Within r2SCAN, Sn5Co4Fe (P4/mmm) (on the lattice of FeCo4Al5) is found to have a calculated band gap of 0.00 eV.
NaBaVF6 (P312) (+0.5% biaxial strain in the (0001) plane) was studied in r2SCAN, where its calculated band gap equals 1.14 eV.